Simulation summary

Ge(100)-(2×1):H with one H per dimer atom, reaction MoCl5 → MoCl4* + Cl*, cell footprint 1.28 nm², gas pressure set to 10 Pa by transition-state theory on HSE06-D3(BJ)//r2SCAN+rVV10 (remark: r2SCAN+rVV10 missed its lab check on sticking probabilities; a lower path may exist; an electron probably moves on adsorption; its electronic state is in doubt; the product can fall back, so it assumes a further step that takes 1 s; with estimated vibrations) => log10 of the net rate per site in s⁻¹ at 150 °C, for this reaction in the absence of competing ones 1.6, log10 of the net rate per site in s⁻¹ at 250 °C, for this reaction in the absence of competing ones 0.9, log10 of the net rate per site in s⁻¹ at 350 °C, for this reaction in the absence of competing ones -1.1, log10 of the net rate per site in s⁻¹ at 450 °C, for this reaction in the absence of competing ones -2.7
bare W(110) slab, H2O adsorbed on a full inhibitor layer of butanoic acid (bound by nPrCOOH → C4H7O* + O* + ½ H2; 4.0 per nm²), A = 1.48 nm² per cell by r2SCAN+rVV10 => change in surface dipole moment per simulation cell upon adsorption (positive when its positive end faces outward) 0.11 e Å, work function change upon adsorption -0.14 eV, zero-point energy correction to the adsorption energy 0.10 eV, harmonic-limit adsorption entropy at 250 °C, 1 bar -147 J/(mol K)
bare TiN(100), reaction [C5H7O2]* + Zr(NMe2)4 → NMe2* + [C5H7O2]Zr(NMe2)3* (Zr(NMe2)4 = tetrakis(dimethylamido)zirconium) at a full inhibitor layer of acetylacetone (enol) (bound by Hacac → C5H7O2* + ½ H2; 3.4 per nm²), less one molecule per cell,, 1.78 nm² cell by optB88-vdW//r2SCAN+rVV10 (remark: not checked against measurements; the top may be a constrained point on the way into the layer) => transition-state energy relative to the separated reactants 0.89 eV
bare Ru(0001), reaction Ru(acac)3 → Ru(acac)2* + acac* (Ru(acac)3 = tris(acetylacetonato)ruthenium) at a full inhibitor layer of bis(dimethylamino)dimethylsilane (bound by SiMe2(NMe2)2 → SiC6H17N2* + ½ H2; 1.9 per nm²), 1.57 nm² cell, gas at 10 Pa by transition-state theory on optB88-vdW//r2SCAN+rVV10 (remark: not checked against measurements; a structure isn't fully relaxed; a surface atom is drawn up, over an unknown barrier; from a constrained structure, not a true saddle; the final products' energy is unknown; with estimated vibrations) => log10 of the net rate per site in s⁻¹ at 150 °C, for this reaction in the absence of competing ones -54.8, log10 of the net rate per site in s⁻¹ at 250 °C, for this reaction in the absence of competing ones -45.4, log10 of the net rate per site in s⁻¹ at 350 °C, for this reaction in the absence of competing ones -39.2
amorphous SiO2 with 4.1 OH/nm², reaction Ru(tmm)(CO)3 → Ru(tmm)(CO)2* + CO (Ru(tmm)(CO)3 = tricarbonyl(trimethylenemethane)ruthenium) at a full inhibitor layer of 1,3-diisopropylimidazol-2-ylidene (bound by IiPr + H* → C9H17N2*; 0.7 per nm²), cell footprint 1.45 nm², gas pressure set to 10 Pa by transition-state theory on r2SCAN+rVV10 (remark: not checked against measurements; an unconfirmed saddle; one patch of a glass that a learned potential made; the slab has a lower form; with estimated vibrations) => log10 of the net rate per site in s⁻¹ at 150 °C, for this reaction in the absence of competing ones -14.9, log10 of the net rate per site in s⁻¹ at 250 °C, for this reaction in the absence of competing ones -12.4, log10 of the net rate per site in s⁻¹ at 350 °C, for this reaction in the absence of competing ones -10.6
OH-terminated disordered RuO2 layer on Ru(0001) at 3.8 OH/nm², modelling native ruthenium oxide, (cyclopentadienyl)trimethoxohafnium adsorbed, A = 1.57 nm² per cell by transition-state theory on r2SCAN+rVV10 (remark: not checked against measurements; includes a change of the surface's moments; includes a rearrangement of the surface; one patch of a glass that a learned potential made) => Arrhenius parameter Ea of molecular desorption at 250 °C 2.53 eV, lg(A/s⁻¹) for desorption of the undissociated molecule, T = 250 °C 23.1, log10(k_des/s⁻¹) for molecular desorption at 150 °C -7.1, log10(k_des/s⁻¹) for molecular desorption at 250 °C -1.3, log10(k_des/s⁻¹) for molecular desorption at 350 °C 2.6, log10(k_des/s⁻¹) for molecular desorption at 450 °C 5.4
amorphous HfO2 with 6.7 OH per nm², (cyclopentadienyl)trimethoxohafnium adsorbed on a full inhibitor layer of butanethiol (bound by BuSH + OH* → C4H9S* + H2O; 3.3 per nm²), less one molecule per cell,, 1.19 nm² cell, gas at 10 Pa by transition-state theory on r2SCAN+rVV10 (remark: not checked against measurements; one patch of a glass that a learned potential made; with estimated vibrations) => log₁₀ of the equilibrium fractional surface coverage of the undissociated molecule at 250 °C, reactions excluded -2.9
bare Mo(110) slab, reaction InCp → In* + C5H5* (InCp = (cyclopentadienyl)indium) at a full inhibitor layer of butanethiol (bound by BuSH → C4H9S* + ½ H2; 5.9 per nm²), cell footprint 1.54 nm², gas pressure set to 10 Pa by transition-state theory on r2SCAN+rVV10 (remark: not checked against measurements; a higher saddle may lie on the way; from a constrained structure, not a true saddle; other bonds change too; the inhibitors move aside, over an unknown barrier; the product can fall back, so it assumes a further step that takes 1 s; the top may be a constrained point on the way into the layer; with estimated vibrations) => log10 of the net rate per site in s⁻¹ at 150 °C, for this reaction in the absence of competing ones -28.6, log10 of the net rate per site in s⁻¹ at 250 °C, for this reaction in the absence of competing ones -25.8, log10 of the net rate per site in s⁻¹ at 350 °C, for this reaction in the absence of competing ones -23.8
bare Cu(100), reaction HfCp(NMe2)3 → Hf(C5H5)(NMe2)2* + NMe2* (HfCp(NMe2)3 = (cyclopentadienyl)tris(dimethylamido)hafnium), 1.01 nm² cell, gas at 10 Pa by transition-state theory on rev-vdW-DF2//r2SCAN+rVV10 (remark: this method missed its lab check on sticking probabilities; crowded by its periodic images) => log10 of the rate constant of the reverse reaction in s⁻¹ at 250 °C 2.9
bare TaN(100), cubic phase, distorted, reaction Hf(NMe2)4 → Hf(NMe2)3* + NMe2* (Hf(NMe2)4 = tetrakis(dimethylamido)hafnium), cell footprint 1.54 nm², gas pressure set to 10 Pa by transition-state theory on r2SCAN+rVV10 (remark: this method missed its lab check on sticking probabilities; a structure isn't fully relaxed; includes a rearrangement of the surface; the ideal slab's distortion is peculiar to this cell; the product can fall back, so it assumes a further step that takes 1 s; with estimated vibrations) => log10 of the net rate per site in s⁻¹ at 150 °C, for this reaction in the absence of competing ones -0.9, log10 of the net rate per site in s⁻¹ at 250 °C, for this reaction in the absence of competing ones -1.2, log10 of the net rate per site in s⁻¹ at 350 °C, for this reaction in the absence of competing ones -1.3, log10 of the net rate per site in s⁻¹ at 450 °C, for this reaction in the absence of competing ones -1.4
hydroxylated monoclinic ZrO2(-111), with 4.5 bridging OH per nm², carrying the product of Ru(dmbd)(CO)3 → Ru(dmbd)(CO)2* + CO, reaction Ru(dmbd)(CO)2* + H2 → Ru(dmbd)(CO)(H2)* + CO, 1.33 nm² cell, gas at 10 Pa by transition-state theory on HSE06-D3(BJ)//r2SCAN+rVV10 (remark: not checked against measurements) => log10 of the net rate per site in s⁻¹ at 150 °C, for this reaction in the absence of competing ones -17.0, log10 of the net rate per site in s⁻¹ at 250 °C, for this reaction in the absence of competing ones -13.0, log10 of the net rate per site in s⁻¹ at 350 °C, for this reaction in the absence of competing ones -10.3, log10 of the net rate per site in s⁻¹ at 450 °C, for this reaction in the absence of competing ones -8.3